* (010)-oriented CuHgO2 surface (C2/m), 4.5 Å slab: HSE06 magnetic moment 0.08 Bohr magnetons per atom
* CsRbLi4As2 (Pmm2): r2SCAN unit-cell parameter a 4.471 Å, unit-cell parameter b 7.022 Å, cell parameter along the c axis 6.625 Å